PdMgCa4Si2 [I4/mcm], temperature: 300 by Boltzmann equation in PET-MAD, on a structure that the potential relaxed and DFT didn't (remark: without scattering by electrons; metallic, and in good metals electrons carry most of the heat; the lattice part leaves out scattering by electrons, so may be too high) -> mean lattice thermal conductivity at 300 K by the Boltzmann equation in a learned potential 2.65 W/(m K), lattice thermal conductivity in its best direction at 300 K by the Boltzmann equation in a learned potential 4.22 W/(m K), lattice thermal conductivity in its worst direction at 300 K by the Boltzmann equation in a learned potential 1.86 W/(m K), ratio of the best direction's lattice thermal conductivity to the worst's at 300 K by the Boltzmann equation in a learned potential 2.27, mean lattice thermal conductivity with one isotope of each element at 300 K by the Boltzmann equation in a learned potential 2.79 W/(m K), lattice thermal conductivity along a at 300 K by the Boltzmann equation in a learned potential 1.86 W/(m K)